DFT results

formula; space group; theory; remark; result
Zr2CdIn3; Cmmm; r²SCAN+rVV10 with HSE06's edges; -; "Schottky barrier for electrons against GaN(10−10) by r2SCAN+rVV10 with HSE06's edges 1.16 eV; Schottky barrier for holes against GaN(10−10) by r2SCAN+rVV10 with HSE06's edges 2.09 eV"
monoclinic TaTe2(20-1) grown on fcc Cu(110), fit 2; -; r²SCAN+rVV10; -; "work of separation 1.31 J/m²; shortest distance across 2.51 Å; contact potential 0.383 eV"
tetragonal SrS2(100) grown on hexagonal SrCuAs(0001), fit 3; -; r²SCAN+rVV10; -; "work of separation 1.33 J/m²; shortest distance across 2.59 Å; interface dipole 1.26 eV"
1L phosphorene/IrO2(110); -; r²SCAN+rVV10 with HSE06 band edges; "the sheet didn't stay whole; this method failed a lab check: a barrier's change between two contacts, against spectra"; "electron barrier 0.306 eV; hole barrier 1.21 eV"
amorphous HfO2 with a Lu3Si metal gate; -; DFT-r2SCAN; a learned potential made the glass; "work function of the parted electrode 3.14 eV; unrelaxed work of separation 3.92 J/m²"
Fddd Ag2SO4(011) on F-43m GaAs(110); -; r²SCAN+rVV10 with HSE06 band edges; -; "valence offset (film less substrate) -2.36 eV; conduction offset (film less substrate) -0.504 eV"
fcc Ni(110) deposited on monoclinic HfS3(001); -; r²SCAN+rVV10 with HSE06 band edges; this method failed a lab check: a barrier's change between two metals on one substrate; "electron barrier 0.169 eV; hole barrier 1.77 eV"
orthorhombic TiSi(001) grown on monoclinic Ba2Bi2O5(100); -; r²SCAN+rVV10; -; "shortest distance across 1.78 Å; interface dipole 0.688 eV"
tetragonal PbTiO3(100) grown on cubic Na2S(111); -; r²SCAN+rVV10; -; "work of separation 1.02 J/m²; shortest distance across 2.27 Å; interface dipole 1.23 eV"
hexagonal Nd2O3(01-11) on top of cubic Ge(111), fit 2; -; r²SCAN+rVV10 with HSE06 band edges; 4f levels left out; "valence offset (film less substrate) -3.49 eV; conduction offset (film less substrate) 1.11 eV"
rhombohedral GaF3(10-14) on top of cubic GaAs(110); -; r²SCAN+rVV10 with HSE06 band edges; -; "valence offset (film less substrate) -6.37 eV; conduction offset (film less substrate) 0.0834 eV"
Cu(001)/SiO2(0001) (quartz structure); -; r²SCAN+rVV10; -; spacing 2.91 Å
tetragonal AlInAs2(100) [zincblende (110)] on top of α-CdP2(100); -; r²SCAN+rVV10 with HSE06 band edges; -; "valence offset (film less substrate) 0.251 eV; conduction offset (film less substrate) -0.468 eV"
cubic SnF3(100) grown on tetragonal BaO2(001); -; r²SCAN+rVV10; -; "work of separation 0.366 J/m²; shortest distance across 2.68 Å; interface dipole 0.579 eV"
cubic Si(110) on top of zircon-type HfSiO4(101), fit 3; -; r²SCAN+rVV10 with HSE06 band edges; -; "valence offset (film less substrate) 2.78 eV; conduction offset (film less substrate) -3.40 eV"
fcc Rh(100) grown on tetragonal AlInAs2(100) [zincblende (110)], fit 2; -; r²SCAN+rVV10; -; "shortest distance across 2.36 Å; interface dipole 0.162 eV"
tetragonal Ba2ZnN2(110) grown on chalcopyrite CuAlTe2(110); -; r²SCAN+rVV10; -; "work of separation 0.915 J/m²; shortest distance across 1.84 Å; interface dipole -2.34 eV"
amorphous Al2O3 with a BaPt metal gate; -; r²SCAN with HSE06 band edges; "a learned potential made the glass; doubtful"; hole barrier 5.02 eV
P4/nmm PbBrF(001) on Pn-3m Cu2O(110); -; r²SCAN+rVV10 with HSE06 band edges; -; "valence offset (film less substrate) -2.84 eV; conduction offset (film less substrate) -1.53 eV"
bcc K(111) grown on rhombohedral RbLaO2(0001), fit 2; -; r²SCAN+rVV10; this method failed a lab check: work of separation; work of separation 0.575 J/m²
film of TaB2 on AlP(001); -; DFT-r2SCAN; -; interface energy 1.11 J/m²
P63/mmc Ti2AlN(0001) on Pa-3 PdAs2(100); -; r²SCAN+rVV10; -; "work of separation 3.89 J/m²; shortest distance across 2.40 Å; contact potential -0.186 eV"
Ag(111)/LiCl(001) (rock salt type); -; r²SCAN+rVV10; this method failed a lab check: a work of adhesion's change between two substrates; "work of separation 0.370 J/m²; work of adhesion (at most twice the metal's surface energy) 0.365 J/m²; contact angle 135 degrees"
interface of β-In0.25Ga1.75O3 with β-Al1.25In0.5Ga0.25O3, strained to β-Ga2O3 (010); -; a dielectric-dependent hybrid with spin–orbit coupling; this method failed a lab check: barrier for holes; hole barrier from the first layer into the second 0.114 eV